{"compound": "Zr3Fe2Cu2P4", "space_group": "P-3m1", "system": "Ta substituting for Zr (next to 6 Cu and 6 P), 1 in 9", "method": "WC", "density of states within about 0.4 eV of the Fermi level [states/eV per atom]": 0.504}
{"compound": "monoclinic As1 Ga6 N3 P2", "space_group": "Pm", "system": "boron atom occupying a gallium lattice site (B_Ga) (site 4 of 6), 1 in 12", "method": "PBEsol", "density of states within about 0.4 eV of the Fermi level [states/eV per atom]": 0.048}
{"compound": "tetragonal Ag1 Pd7 Se2", "space_group": "I4/mmm", "method": "r²SCAN+D3(BJ)-ATM", "density of states within about 0.4 eV of the Fermi level [states/eV per atom]": 0.611}
{"compound": "rhombohedral As3 S1 Te4 Y8", "space_group": "R-3m", "system": "chlorine atom occupying a tellurium lattice site (Cl_Te) (site 2 of 2), 12.5% Cl", "method": "r2SCAN", "density of states within about 0.4 eV of the Fermi level [states/eV per atom]": 0.380}
{"compound": "monoclinic Pt5 Pu1", "space_group": "Cm", "system": "cobalt atom occupying a platinum lattice site (Co_Pt) (site 3 of 3), 1 in 30", "method": "PBEsol", "density of states within about 0.4 eV of the Fermi level [states/eV per atom]": 1.733, "spin polarisation near the Fermi level [%]": -1.92, "net spin moment of the cell [μB]": 1.82, "largest spin moment on one atom [μB]": 4.395}
{"compound": "cubic Al4 Ca1 Mg1", "space_group": "F-43m", "system": "yttrium atom occupying a calcium lattice site (Y_Ca), 1 in 8", "method": "PBEsol", "remark": "doubtful", "density of states within about 0.4 eV of the Fermi level [states/eV per atom]": 0.554}
{"compound": "Ti4GaGe7", "space_group": "C2", "system": "neutral Ga-on-Ge antisite (site 5 of 5), 48-atom cell", "method": "r²SCAN+SOC", "density of states within about 0.4 eV of the Fermi level [states/eV per atom]": 0.288}
{"compound": "tetragonal Fe7 Mn1 Ni3 Pt3", "space_group": "P4mm", "system": "zinc atom occupying an iron lattice site (Zn_Fe) (site 6 of 7), 14.3% Zn", "method": "optPBE-vdW", "density of states within about 0.4 eV of the Fermi level [states/eV per atom]": 0.911, "spin polarisation near the Fermi level [%]": -37.45, "net spin moment of the cell [μB]": 22.33, "largest spin moment on one atom [μB]": 3.049}